DFT results

interstitial H in amorphous InGaZnO4 (cooled at 3 K/ps), charge +1, as a hydroxyl whose O is bonded to Ga at 1.84 Å, In at 2.12 Å, with the next O 1.67 Å from H; DFT-r2SCAN (remark: a learned potential made the glass; this method's wavenumbers just missed their lab check); harmonic wavenumber of the O–H stretching mode: 2966 1/cm; R_O-H: 1.004 Å; Bader charge on H: 0.64 e